{"formula": "ZrO2", "sg": "P42/nmc", "measured": "band gap 5.8 eV (tetragonal)", "xc": "GW (G₀W₀@LDA)", "calculated energy gap [eV]": 5.8}
{"formula": "monoclinic SnHfSe2Te2", "sg": "Pm, #6", "case": "+2.4% biaxial strain in the (100) plane", "xc": "LDA", "near-Fermi-level density of states (DOS, window half-width ≈ 0.2 eV) [states/eV per atom]": 0.337}
{"formula": "monoclinic ordered Sn0.75Ge0.25O", "sg": "Cm, #8", "case": "at 8 GPa", "xc": "LDA", "hole conductivity effective mass (directional harmonic mean) [mₑ]": 0.882}
{"formula": "trigonal Ge7Si5", "sg": "P3m1, #156", "xc": "PBEsol", "remark": "doubtful: the gap is so narrow that the bands may be crossed or inverted", "calculated smallest valence-to-conduction band gap at the same k-point [eV]": 0.178}
{"formula": "trigonal TaWSe4", "sg": "P-3m1, #164", "xc": "rVV10", "average volume per atom [A^3/atom]": 22}
{"formula": "trigonal ordered Si0.5Sn0.25Ge0.25", "sg": "P31m, #157", "case": "-1% biaxial strain in the (0001) plane", "xc": "PBEsol", "strain energy [meV per atom]": 2.583, "mean in-plane normal stress in the tension-positive convention [GPa]": -1.765}
{"formula": "NbWS4", "case": "sheet", "xc": "PW91+SOC", "WF [eV]": 5.9}
{"formula": "orthorhombic Bi4O4TeSe", "sg": "Cmmm, #65", "case": "+1% uniaxial strain along [010]", "xc": "PBEsol", "remark": "doubtful: the gap is so narrow that the bands may be crossed or inverted", "calculated smallest valence-to-conduction band gap at the same k-point [eV]": 0.950}
{"formula": "RbNdCoSe3", "sg": "Cmcm", "xc": "PBE", "average volume per atom [A^3/atom]": 31}
{"formula": "rhombohedral MoNbCSi", "sg": "R3m, #160", "case": "-2.4% biaxial strain in the (11-20) plane", "xc": "PBEsol", "average volume per atom [A^3/atom]": 13}
{"formula": "BaCaTi2O6", "sg": "Fm-3m", "xc": "PET-MAD-S 1.6 (machine-learned potential)", "average volume per atom [A^3/atom]": 12}
{"formula": "tetragonal CoMgCs2F6", "sg": "P4/mmm, #123", "xc": "PBE+U", "E_form [eV/atom]": -3.0}
{"formula": "trigonal ordered Ge0.25Si0.75C", "sg": "P3m1, #156", "case": "-1.5% uniaxial strain along [0001]", "xc": "GFN1-xTB (tight binding)", "average volume per atom [A^3/atom]": 11}
{"formula": "tetragonal WO3", "sg": "P-421m, #113", "case": "-1.2% biaxial strain in the (001) plane", "xc": "r2SCAN", "εzz (z normal to the (001) plane) [%]": 1.636}
{"formula": "trigonal CuNa2ClBr2", "sg": "P3m1, #156", "xc": "PET-OMat-S (machine-learned potential)", "average volume per atom [A^3/atom]": 23}
{"formula": "PtBi4", "sg": "P4/nbm", "case": "+5.4% shear strain between [110] and [001]", "xc": "PBE", "strain energy [meV per atom]": 0.870, "stress in shear [GPa]": 0.251}
{"formula": "Ti2FePt3", "sg": "R-3m", "xc": "MACE-MPA-0 (machine-learned potential)", "E_form [eV/atom]": -0.5}
{"formula": "spinel Ti2MgO4", "case": "+1% biaxial strain in the (001) plane", "xc": "MACE-MPA-0 (machine-learned potential)", "average volume per atom [A^3/atom]": 11}
{"formula": "Ga3Al3P4As2", "sg": "Pmm2", "xc": "PET-OMat-S (machine-learned potential)", "bulk modulus K [GPa]": 73}
{"formula": "tetragonal SnNbPb2O6", "sg": "P4/mmm, #123", "xc": "r2SCAN", "remark": "doubtful: it includes the strain energy of another functional's geometry", "E_form [eV/atom]": -1.9}
{"formula": "perovskite-type NbRbO3", "sg": "Amm2, #38", "xc": "HSE06@PBE", "calculated energy gap [eV]": 4.0}
{"formula": "Te-I", "measured": "shear modulus 16 GPa (trigonal), Young's modulus 41.2 GPa (A8), C11 33 GPa (single crystal), C12 8.6 GPa (trigonal, adiabatic), C13 24.9 GPa (trigonal, single crystal, constant electric field)", "xc": "PBE", "Hill-averaged shear modulus GH [GPa]": 14.75, "VRH-averaged elastic modulus E [GPa]": 35.83, "C11 [GPa]": 29.01, "C12 [GPa]": 6.91, "C13 [GPa]": 20.00}
{"formula": "tetragonal ordered MgS0.8Te0.2", "sg": "I4/m, #87", "xc": "PBEsol", "remark": "doubtful", "average electron effective mass [mₑ]": 0.31}
{"formula": "tetragonal Ru2TiTa", "sg": "P4/mmm, #123", "case": "+1.5% biaxial strain in the (100) plane", "xc": "LDA", "average volume per atom [A^3/atom]": 15}